Computed values

* Mg3HfCu8 in P3m1: r2SCAN meta-GGA bulk modulus 117 GPa